{"formula": "ordered YAl2.5In0.5", "sg": "I4/mmm", "xc": "PET-MAD-S 1.6 (machine-learned potential)", "K0 [GPa]": 68}
{"formula": "ordered Mg0.5Cd0.5In2O4", "sg": "F-43m", "xc": "GGA-PBEsol", "K0 [GPa]": 141}
{"formula": "ordered GaTe0.5Se0.25S0.25", "sg": "Cm", "xc": "rVV10", "K0 [GPa]": 29}
{"formula": "Co5Ni", "sg": "P2/m", "xc": "MEAM (force field)", "K0 [GPa]": 206}
{"formula": "In6SbAs4P", "sg": "Cm", "xc": "GFN1-xTB (tight binding)", "K0 [GPa]": 47}
{"formula": "YMn6Si4Ge2", "sg": "P6/mmm", "xc": "MACE-MPA-0 (machine-learned potential)", "K0 [GPa]": 119}
{"formula": "CuFeSe2", "sg": "P3m1", "xc": "MACE-MPA-0 (machine-learned potential)", "K0 [GPa]": 55}
{"formula": "ordered Sn0.5Si0.25Ge0.25O2", "sg": "Pm", "xc": "SevenNet-0 (machine-learned potential)", "K0 [GPa]": 212}
{"formula": "Ge5C3", "sg": "Cm", "xc": "PET-OMat-S (machine-learned potential)", "K0 [GPa]": 106}
{"formula": "InAl2P2As", "sg": "P3m1", "xc": "GGA-PBEsol", "K0 [GPa]": 75}
{"formula": "GdYN2", "sg": "P4/mmm", "xc": "SevenNet-0 (machine-learned potential)", "K0 [GPa]": 148}
{"formula": "Al4In2PAs5", "sg": "Pm", "xc": "PET-MAD-S 1.6 (machine-learned potential)", "K0 [GPa]": 65}
{"formula": "ordered Sb2Se1.5Te1.5", "sg": "C2/m", "xc": "GGA-PBEsol", "K0 [GPa]": 34}
{"formula": "ordered Sr0.5Ca1.5HgSn", "sg": "P-4m2", "xc": "GGA-PBE", "K0 [GPa]": 35}
{"formula": "Si5Ge3", "sg": "P-43m", "xc": "DFT-LDA", "K0 [GPa]": 89}
{"formula": "ordered CoNiGe0.5Si1.5", "sg": "Pm", "xc": "GFN1-xTB (tight binding)", "K0 [GPa]": 133}
{"formula": "W2CoIr3", "sg": "R-3m", "xc": "PET-OMat-S (machine-learned potential)", "remark": "not the ground state", "K0 [GPa]": 294}
{"formula": "Ca4SeS3", "sg": "Pm-3m", "xc": "GGA-PBEsol", "K0 [GPa]": 59}
{"formula": "InGa5P6", "sg": "P3m1", "xc": "GFN1-xTB (tight binding)", "K0 [GPa]": 71}
{"formula": "ordered Sn0.5Ge4Si1.5Pb", "sg": "Cm", "xc": "PET-OMat-S (machine-learned potential)", "K0 [GPa]": 50}
{"formula": "cubic SrTiO3", "sg": "Pm-3m", "lab value": "bulk modulus = 176 GPa (tausonite, powder, isothermal, static compression)", "xc": "PET-OMat-S (machine-learned potential)", "K0 [GPa]": 169}
{"formula": "YScInN3", "sg": "I4mm", "xc": "GGA-PBE", "K0 [GPa]": 167}
{"formula": "TiSiO4", "sg": "Cmmm", "xc": "rigid-ion Morse (force field)", "K0 [GPa]": 268}
{"formula": "Cu2BrCl", "sg": "P-4m2", "xc": "r²SCAN", "K0 [GPa]": 53}